At the DFT-r2SCAN level, HfTiSnSiO8 (I-4m2) shows a hole effective mass (harmonic mean over directions) of 1.509 m₀.

At the DFT-PBEsol level, monoclinic Y6InGaN8 (C2/m) shows a hole effective mass (harmonic mean over directions) of 0.584 m₀.

According to DFT-PBEsol, trigonal HfZrTi4N6 (P3m1) has a volume per atom of 10.1 Å³/atom.

According to HSE06@PBE, cubic CdZnGa4O8 (F-43m) (uniaxial [110] strain of +1.2%) has a calculated band gap of 3.55 eV.